Computed values

Task: estimate the rev-vdW-DF2//r²SCAN+rVV10 result for the etch step *GaF3 + HCl(g) → *GaF3-Cl + H (on 1 O), where Cl is shared with Ga (HCl splitting its H-Cl bond) on fluorinated β-Ga2O3(010) with 2.9 terminal and 8.7 bridging F per nm² (1.37 nm² cell) (remark: not checked against measurements; the surface is metastable, as it has a lower form).
Answer: activation energy Ea with respect to the adsorbed reactant state 1.39 eV and TS energy relative to isolated reactants 0.78 eV

Q: What does r2SCAN meta-GGA give for an O atom (of a hydroxyl; neighbours Ga at 1.87 Å (which has 4 O), Ga at 2.29 Å (5 O); H at 0.969 Å; 0.97 Å from the defect) at interstitial H (charge -1; as a hydroxyl; nearest metals Ga at 2.4 Å, Ga at 2.6 Å, Ga at 2.7 Å, Ga at 2.7 Å and Ga at 2.8 Å) in In-Ga-O in the amorphous phase (In:Ga at. ratio 1:5) (remark: such values missed their lab check; a learned potential made the glass; metals trap two of the electrons, and in HSE06 such forms are almost never as stable as charge +1; the sign means little, as η is near 1)?
A: The ¹⁷O C_Q is 6.53 MHz and the EFG asymmetry parameter η is 0.93.

Q: What does r²SCAN+rVV10 on rev-vdW-DF2 geometries give for an ordered monolayer of the thiol C18H38S (R-SH → RS* + ½ H2, R = octadecyl) on bare CoSi2(111), ending in a Si-Co-Si trilayer (4.1 molecules per nm², 2 per cell) (remark: not checked against measurements)?
A: The SAM formation energy per molecule vs the unfunctionalized surface and gas-phase precursor (negative if exothermic) is -2.97 eV and the WF of the uncoated surface is 5.34 eV.

Task: estimate the RPBE//rev-vdW-DF2 result for the reaction Ru(acac)2(CO)2* → Ru(acac)2(CO)* + CO* on Al-terminated RuAl(100) precovered with 11.2 H per nm² (1.61 nm² cell, acac: acetylacetonate).
Answer: reaction barrier measured from the adsorbed reactant 1.09 eV

Task: estimate the HISS result for N_O defect near the interface between amorphous HfO2 and the amorphous InGaZn4O7 beneath it (0.5 Å into the amorphous InGaZn4O7 from interface 1) (remark: one site in one model; the glass itself may hold the carrier; the defect moves or rebonds away from this site; the same calculation in HSE06 missed its lab check).
Answer: ε(+3/-1) − E_VBM, a-InGaZn4O7 2.41 eV

Task: estimate the rev-vdW-DF2//r²SCAN+rVV10 result for the etch step (*Ge)(*GeH)2Ge• + Br2(g) → (*Ge)(*GeH)2GeBr + Br(g) (the dangling bond taking Br from Br2) on (110)-oriented germanium in which every top surface atom carries one H atom (1.36 nm² cell) (remark: not checked against measurements).
Answer: energy required to desorb the volatile reaction product 0.92 eV

Q: What does r²SCAN ΔSCF on HSE06 geometries give for an N atom (bonded to 2 Si at 1.70 to 1.73 Å and 1 Ga at 1.86 Å; 2.9 Å from the defect's centre; 1.1 Å into the amorphous Si3N4 from the interface at the metal face (0001) of Al0.25Ga0.75N) at an N dangling bond (backed by two Si and one Al) with Se in place of the N (charge 0; 1.4 Å into the amorphous Si3N4 from the interface at the metal face (0001) of Al0.25Ga0.75N) in a stack of Si3N4/Al0.25Ga0.75N (polar faces) (remark: atoms' shifts narrowly missed their lab check; one small model of the interface; includes this model's interface dipole)?
A: The N 1s binding energy minus its average over interior sites of the Al0.25Ga0.75N without the defect is -0.60 eV.

Q: What does r²SCAN+rVV10 with HSE06 band edges give for a substitutional Pb impurity at the Mo site in 2H-molybdenum diselenide?
A: The E_ZPL (electron capture, initial charge 0) is 0.84 eV, the reorganisation energy λ for electron capture by a centre of charge 0 is 0.03 eV and the full width at half maximum of the emission band at 300 K for electron capture at charge 0 is 0.10 eV.

Task: estimate the detailed balance with unit sticking on optB88-vdW//rev-vdW-DF2 result for HiPr-amd adsorbed on Al/Cu-terminated θ-CuAl2(101) (HiPr-amd: N,N'-diisopropylacetamidine) (remark: the same calculation in rev-vdW-DF2 missed its lab check on binding energies).
Answer: log10 of the desorption rate constant in s⁻¹ at 200 °C 3.5, log10 of the desorption rate constant in s⁻¹ at 300 °C 6.2 and log10 of the desorption rate constant in s⁻¹ at 400 °C 8.0

Q: What does HSE06 hybrid DFT give for a complex of a substitutional S impurity at the N site and a substitutional Ti impurity at the Al site in wurtzite aluminum nitride (No. 186) (in its lowest form at each charge) (remark: not checked against measurements)?
A: The relaxation volume in charge state +1 with the Fermi level at the valence band maximum is 15.8 Å^3, the ΔV_rel (q = +1, EF = EC) is 22.8 Å^3, the strain derivative of the defect formation energy, dE_f/dε, for biaxial tension in the (001) plane, q = +1, EF at the VBM is -286 meV/%, the strain derivative of the defect formation energy for uniaxial stress along [100] (tensile strain positive), charge state +1, EF at the VBM, minimum over defect orientations is -107 meV/% and the maximum strain derivative of the defect formation energy over orientations, uniaxial tension along [100], charge state +1, Fermi level at the VBM is -91 meV/%.

Q: What does CCSD(T)//ωB97X-D3(BJ) give for the gas-phase dissociative electron attachment e⁻ + SnMe2(CF3) → SnMe2 + CF3⁻ (remark: not checked against measurements)?
A: The thermodynamic threshold (T = 0 K) is -0.05 eV.

Task: estimate the ωB97X-D3(BJ) result for the transition state of the gas-phase ligand exchange BH2Br + SiH4 → BH3 + SiH3Br (singlet path).
Answer: imaginary frequency magnitude 314 cm-1, length of the additional B-Si bond between the two reactants 2.38 Å, Mayer bond order of the extra boron–silicon bond connecting the two reactant fragments 0.26 and Hirshfeld charge of the first reactant fragment -0.11 e

Q: What does r²SCAN+rVV10 give for the reaction Al(OiPr)2* + F* + iPrOH(g) → Al(OiPr)3* + HF(g) at a top Al atom (originally bonded to 6 F) on 6-fold site of α-AlF3(01-12) (1.92 nm² cell) (remark: not checked against measurements; a state may be metastable)?
A: The reaction energy of the ligand's uptake is 1.22 eV.

Q: What does r²SCAN with a full core hole give for an O atom (neighbours Zn at 1.90 Å (which has 4 O), Ga at 1.96 Å (6 O), In at 2.09 Å (6 O)) in amorphous InGaZnO4 of low density (5.53 g/cm³) (defect-free, quenched sample 7, 1 eV broadening, energy scale calibrated to ZnO's measured peak) (remark: such values missed their lab check; a learned potential made the glass)?
A: The O K-edge XAS peak position (5th of 5 peaks) is 545.9 eV.

Q: What does r2SCAN meta-GGA give for an O atom (bonded to 2 Ga and 1 Zn; 2.94 Å from the defect) at an O vacancy holding two H (charge +2; as one H on metal and a hydroxyl; the missing O was bonded to 3 Ga; nearest metals Ga at 1.9 Å, Ga at 2.0 Å, Ga at 2.1 Å, Zn at 3.0 Å and Ga at 3.1 Å) in amorphous Ga-Zn oxide (Ga:Zn = 5:1) (remark: not checked against measurements; a learned potential made the glass; without the cell's charged background, about 0.2 eV higher per unit of positive charge; with the core hole its sign may differ)?
A: The O 1s XPS binding energy shift (initial-state approximation) referenced to the mean of all O sites in the defect-free film is 0.08 eV and the change in the atom's initial-state O 1s binding energy on introducing the defect is 0.17 eV.

Task: estimate the r²SCAN+rVV10 result for acetic acid adsorbed on amorphous Si3N4 with 4.3 F and 4.3 NH per nm² (coverage 0.86 per nm², intact) (remark: one small patch, and a learned potential made the glass; the surface is metastable, as it has a lower form; at best metastable, as a reacted form is lower in r2SCAN+rVV10).
Answer: surface distortion energy 0.06 eV, E_def(adsorbate) 0.05 eV, adsorbate-surface interaction energy relative to the deformed fragments -0.91 eV and nonlocal correlation contribution to the adsorption energy (dispersion) -0.22 eV